Task: estimate the r2SCAN result for a Zn atom (bonded to 4 O; 3.95 Å from the defect) at an O vacancy holding one H (charge +1; as H on metal; the missing O was bonded to 3 In and 1 Ga; nearest metals Ga at 1.9 Å, In at 2.3 Å, In at 2.4 Å, In at 2.5 Å and In at 3.0 Å) in amorphous InGaZnO4 of low density (5.53 g/cm³) (remark: not checked against measurements; a learned potential made the glass; without the cell's charged background, about 0.2 eV higher per unit of positive charge; with the core hole its sign may differ).
Answer: initial-state ΔBE(Zn 1s) vs. the Zn mean in the defect-free film -0.07 eV and initial-state Zn 1s core-level shift (CLS) from the same atom's binding energy in the pristine structure 0.09 eV